## CdZn7S7Se (P3m1)
r²SCAN results
directional harmonic mean hole mass ⟨1/mh*⟩⁻¹: 0.502 m_0
median ħω of optical transitions: 6.584 eV

## Sr2TeI2 (R-3m)
r2SCAN+D3(BJ) results
directional harmonic mean hole mass ⟨1/mh*⟩⁻¹: 0.691 m_0
Hill shear modulus: 8.98 GPa
E_Hill: 22.72 GPa
C11: 36.99 GPa
C12: 9.91 GPa

## cubic perovskite potassium tantalate, (110) plane strained biaxially by +0.5%
HSE results
remark: doubtful
directional harmonic mean hole mass ⟨1/mh*⟩⁻¹: 1.441 m_0

## In5AlP5Sb (Pmm2), uniaxial [100] strain of +1%
r²SCAN results
remark: doubtful
directional harmonic mean hole mass ⟨1/mh*⟩⁻¹: 0.195 m_0

## AlGaP2Te4Se4 (P1), uniaxial [100] strain of +0.5%
HISS results
remark: doubtful
directional harmonic mean hole mass ⟨1/mh*⟩⁻¹: 0.510 m_0

## Ag4TeF2 (I4/mmm)
r2SCAN+D3(BJ) results
directional harmonic mean hole mass ⟨1/mh*⟩⁻¹: 0.891 m_0

## Al6Si5 (R-3c), at the lattice parameters of Al6Ge5
r²SCAN results
directional harmonic mean hole mass ⟨1/mh*⟩⁻¹: 0.364 m_0
Hill shear modulus: 49.62 GPa
E_Hill: 119.8 GPa
C11: 133.7 GPa
C12: 33.47 GPa

## ordered In0.5Ga0.5P (P3m1), (0001) plane strained biaxially by -1.5%
r²SCAN results
directional harmonic mean hole mass ⟨1/mh*⟩⁻¹: 0.292 m_0
strain energy: 5.788 meV/atom
avg. in-plane stress (+ = tension): -2.663 GPa